Within rev-vdW-DF2, SiH3SiH adsorbed on Si-terminated ZrSi2(021) (axes c < a < b) (remark: a bond is so stretched that an adsorbate may be little more than its pieces) is found to have a Bader net charge Q_ads of -0.30 e, a ΔΦ_ads at an area of 0.92 nm² per adsorbate of -0.28 eV and a maximum harmonic vibrational wavenumber of the adsorbate of 2181 1/cm. Within ωB97M-V//ωB97X-D3(BJ), the fragmentation [AgS]⁺ → [Ag]⁺ + S (gas phase) (remark: not checked against measurements) is found to have a 0 K dissociation energy of 1.34 eV. Within rev-vdW-DF2, one Re atom on free-standing monolayer 1H-TaS2 with two S vacancies, one in each face and as close as they can be (remark: the same calculation in r2SCAN+rVV10 missed its lab check; a second code binds it more weakly) is found to have an adsorption energy at the most stable site, relative to the isolated atom (positive = bound) of 6.95 eV and an energy of the transition state for crossing the sheet, with the free atom as zero of -4.59 eV. A N-on-O substitution complexed with a missing O atom in ZnGaInO4 (P2/m, no. 10) (with its cations ordered, on the O site with 2 Ga + 2 Zn neighbours at a mean 1.99 Å and the O site with 2 Ga + 2 Zn neighbours at a mean 2.03 Å, net spin 1 μB at charge 0 and 0 μB at charge -1) was studied in r²SCAN + one-dimensional multiphonon theory with HSE06 coupling (remark: one charge is never the lowest (negative U); one charge would lose its carrier to a band; from an extrapolated curve; other routes probably dominate; such values missed their lab check badly, and real capture can be far faster), where its direct MPE hole capture cross section at 300 K (initial charge -1) equals 1.7e-17 cm². SiF2(NCO)⁺ → SiF(NCO)⁺ + F (gas phase) was studied in ωB97M-V//ωB97X-D3(BJ) (remark: not checked against measurements), where its 0 K dissociation energy equals 6.15 eV. Within transition-state theory on r²SCAN+rVV10, the reaction N-H* + Hf(NEtMe)4 → N-Hf(NEtMe)3* + HNEtMe (Hf(NEtMe)4 = tetrakis(ethylmethylamido)hafnium) at a full inhibitor layer of acetic acid (bound by AcOH + NH2* → C2H3O2* + NH3; 4.3 per nm²), less one molecule per cell, on amorphous Si3N4 with 4.3 NH2 and 4.3 NH per nm² (1.16 nm² cell, gas at 10 Pa) (remark: not checked against measurements; its edge-sharing tetrahedra may be unusually reactive; one patch of a glass that a learned potential made; the slab has a lower form; with estimated vibrations) is found to have a log10(k_rev/s⁻¹) at 250 °C of 11.5 and a log10 of the reactive sticking probability at 250 °C of -10.3. H3PO4-mediated water attack that cleaves the Si–O bond of Si(CH3)3-OSiH3 (a molecular model of a low-κ organosilicate) in aqueous solution (3 further explicit waters, etchant at 1 mol/L, direct path with no adduct) was studied in ωB97M-V/SMD//B3LYP-D4 (remark: this method missed its lab check), where its reactant-complex free energy at 25 °C, referenced to the free reactants equals 20.9 kJ mol⁻¹, its ΔG_TS vs. isolated reactants (Si–O formation + Si–O scission + 2 H transfers, T = 25 °C) equals 99.6 kJ mol⁻¹ and its relative free energy of the product complex (PC) at 25 °C, with the sum of the isolated reactants set to zero equals 31.1 kJ mol⁻¹. Within harmonic transition-state theory on rev-vdW-DF2, the reaction SiF* → F* + Si* on Ni-terminated δ-Ni2Si(100) (axes b < a < c) (remark: this method missed its lab check on barriers; the surface itself rearranges) is found to have a log10(k_rev/s⁻¹) at 300 °C, per site at unit coverages of 8.0. Within HSE06, Zn on Mo's site in free-standing monolayer 2H-MoTe2 (remark: a charge is only barely stable) is found to have a highest stable charge state of 1 e and a stable charge state, min. of -2 e. Within HSE06, tetragonal (P42/nmc) Hf0.5Zr0.5O2 with Ge on 3.12% of the cation sites and Ti on 3.12% of the cation sites (stress-free, one quasi-random Hf15Zr15GeTiO64 cell) (remark: the same calculation in r2SCAN+rVV10 missed its lab check; the tetragonal cell is distorted, and is tetragonal only on average; the cell is held, and may deform if free) is found to have an orientationally averaged static dielectric constant, clamped cell of 45.8, a lowest principal static dielectric constant at constant strain of 19.2, a median principal value of the static relative permittivity tensor, constant strain of 54.7 and a largest principal low-frequency dielectric constant, clamped (fixed strain) of 63.4. Within RPBE, the Σ59 (7-13)[11-2] symmetric tilt grain boundary in rock-salt TiC (remark: not checked against measurements) is found to have a work of separation of 2.34 J/m^2. An O atom (of a hydroxyl; neighbours Zn at 2.01 Å (which has 4 O), In at 2.14 Å (6 O), In at 2.54 Å (6 O); H at 0.981 Å; 0.98 Å from the defect) at interstitial H (charge -1; as a hydroxyl; nearest metals Zn at 2.5 Å, In at 2.7 Å, Zn at 2.7 Å, In at 3.0 Å and Ga at 3.1 Å) in amorphous phase of In-Ga-Zn-O with 2:2:1 cation stoichiometry was studied in r²SCAN (remark: not checked against measurements; a learned potential made the glass; metals trap two of the electrons, and in HSE06 such forms are almost never as stable as charge +1; without the cell's charged background, about 0.2 eV higher per unit of positive charge; with the core hole its sign may differ), where its initial-state ΔBE(O 1s) vs. the O mean in the defect-free film equals 0.78 eV and its initial-state O 1s core-level binding energy shift relative to the same atom in the defect-free structure equals 1.68 eV. electron-impact ion-pair formation from gas-phase HfH3(SH) yielding HfH3⁺ and SH⁻ was studied in PBE0-D3(BJ)//ωB97X-D3(BJ) (remark: not checked against measurements), where its E_th (thermochemical, 0 K) equals 9.44 eV. the decomposition SiCl3F* → SiCl3* + F* over MnP-structured RhSi (011), Si termination, axes b < a < c was studied in optB88-vdW//rev-vdW-DF2 (remark: not checked against measurements), where its energy change of the surface reaction, each species adsorbed on its own equals -1.10 eV. Within rev-vdW-DF2//r²SCAN+rVV10, the etch step (*O)2SiF2 + HF(g) → (*O)SiF3 + *OH (HF breaking the Si-O back bond) on α-quartz SiO2(0001) with 9.7 OH per nm², all in geminal Si(OH)2 pairs (1.44 nm² cell) (remark: r2SCAN+rVV10 missed its lab check on barriers; a higher saddle may lie on the way) is found to have an E(TS) − E(adsorbed state) of 1.45 eV, an apparent activation barrier relative to the separated reactants of 0.84 eV and a reverse barrier of 0.88 eV. Within HSE06, a C-on-O substitution complexed with a N-on-O substitution in corundum (Al2O3) (charge +2, spin 1/2, about C1 symmetry, nucleus: O with 1 C at 1.49 Å and 3 Al at 1.87 to 2.09 Å, 1.49 Å from the atom with the most spin) is found to have an isotropic hyperfine parameter a for ¹⁷O of -7.08 MHz, an electron–nuclear dipolar coupling constant T for ¹⁷O (A∥ = A_iso + 2T) of -9.91 MHz, a quadrupolar coupling constant χ of oxygen-17 of -7.60 MHz, an electric field gradient asymmetry parameter of 0.41, a Voronoi spin population of the atom of 0.051 electrons and a l = 0 projected spin population in the atom's PAW sphere of 0.001 electrons.